Simulation summary

LDA predicts that In2GaAlSb4 (#25) has a bulk modulus B of 51 GPa.

PBE predicts that CdZn2Te3 (#156) (+2% uniaxial strain along [1-100]) (remark: doubtful) has a static dielectric constant of 12.7.

PBE gives PdNi3Ge2Si2 (#6) (-2% biaxial strain in the (001) plane) a largest Ge–ligand distance in the first coordination shell of 2.723 Å and a lattice strain Δd/d0 of the (001) planes of 2.479 %.

LDA predicts that TaNbC2 (R-3m) (remark: doubtful: it includes the strain energy of another functional's geometry) has a formation energy of -0.68 eV atom⁻¹.

PET-OMat-S (machine-learned potential) gives Ta2Nb2V2C5N (#6) an atomic volume of 11.3 Å³/atom.

r2SCAN+rVV10 gives Cd2SeTe (P4/nmm) (started as P4/nmm) an a-axis length of 4.157 Å, a lattice constant c of 11.74 Å, a density ρ of 7.060 g/cm3, a nearest-neighbor distance averaged over all atoms of 2.820 Å and a minimum distance from Cd to any other atom of 2.757 Å.

PET-OMat-S (machine-learned potential) gives MgZnO2 (#123) (-1.5% uniaxial strain along [110]) an atomic volume of 9.9 Å³/atom.

PBEsol gives Au (Im-3m) (remark: doubtful) a nearest-neighbor distance averaged over all atoms of 2.822 Å and an average nearest-neighbor distance at the 8-coordinate Au site of 2.822 Å.

PBE gives Mn2SeTe (R-3m) (+1.2% shear strain between [11-20] and [1-100]) a maximum local spin moment of 4.131 μB.

PBE gives In2Ag4Cl5Br (#156) (+2% biaxial strain in the (10-10) plane, other dimensions held) a nearest-neighbor distance averaged over all atoms of 2.738 Å, a smallest first-neighbour distance of silver of 2.616 Å and a largest Ag–ligand distance in the first coordination shell of 2.772 Å.

vdW-DF2 gives CdZn2SeTe2 (#8) (-1.2% biaxial strain in the (010) plane) an electron effective mass of 0.07 m_0.

LDA predicts that PbAl2ZrO6 (#155) has a calculated energy gap of 2.00 eV.

PBEsol gives novgorodovaite (CaCH2O3Cl) (-1% biaxial strain in the (001) plane) (remark: doubtful) a hole conductivity effective mass (directional harmonic mean) of 2.633 m_0.

SCAN gives Ba4HfO6 (#167) a calculated energy gap of 3.44 eV.

PBE predicts that TiSi3O8 (#21) has a calculated minimum direct energy gap of 3.174 eV.

PBE gives B2 MgAg (Pm-3m) (+1.5% biaxial strain in the (111) plane) a calculated energy gap of 0.00 eV. In the lab, unstrained MgAg (Pm-3m) shows a band gap of 0 eV (metallic, no gap).

SevenNet-l3i5 (machine-learned potential) predicts that Ta2NbN3 (#174) (-2.25% biaxial strain in the (10-10) plane, other dimensions held) has a total energy per atom referenced to zero strain of 23.30 meV/atom and a mean in-plane stress σ∥ (positive = tensile) of -14.66 GPa.

PBEsol gives TiSi (#65) (+1.6% biaxial strain in the (010) plane) an atomic volume of 14.2 Å³/atom.

SevenNet-l3i5 (machine-learned potential) gives PtPd2TiSi4 (Pm) (remark: doubtful: it relaxed to a cell whose proportions differ from the given one's by over 8%) an atomic volume of 15.4 Å³/atom.

HSE06 predicts that Ag2LiScCl6 (#225) has a calculated energy gap of 3.10 eV.

PBEsol predicts that Pb3Hf2TiO9 (Pm) has a formation energy of -2.57 eV atom⁻¹.

HSE06@PBE predicts that Cd2ZnS2Se (Imm2) (-2.4% biaxial strain in the (010) plane) has a calculated energy gap of 1.71 eV.

MACE-MPA-0 (machine-learned potential) predicts that Co2Ir2NiCu3 (#1) (+0.8% biaxial strain in the (001) plane) has an atomic volume of 12.5 Å³/atom.

GW (G0W0@PBE) predicts that Ge2SeTe (P21/m) (+3.6% shear strain between [010] and [100]) has a calculated minimum direct energy gap of 0.420 eV.